DFT results

We ran r²SCAN on tetragonal ordered Cs0.5Na0.5Br (space group P4/nmm) ((001) in-plane biaxial strain of +1.5%, no out-of-plane cell relaxation) and found that its electron effective mass is 0.38 m_e.